compound & symmetry & case & method & remark & result \\
\hline
BaZnAlSi2 & I-4m2 & (100) surface, 8.9 Å film & HSEsol & doubtful: it includes the strain energy of another functional's geometry & γ_surf 0.77 J m-2 \\
Cr1 Ir3 & P6₃/mmc & - & DFT-r2SCAN & - & lattice constant a 5.411 angstrom; c lattice constant 4.314 angstrom; mass per unit volume 19.08 g/cm3; average nearest-neighbour interatomic distance 2.656 angstrom; average distance from Cr to its 12 nearest neighbors 2.681 angstrom \\
Pb1 Sr2 & Pnma & (010) facet, d_slab = 10.9 Å & DFT-r2SCAN & doubtful: it includes the strain energy of another functional's geometry & γ_surf 0.62 J m-2 \\
Sr3Ca5 & R-3m & (11-20) surface, 10.0 Å film & optB88-vdW & - & vacuum work function 2.59 eV \\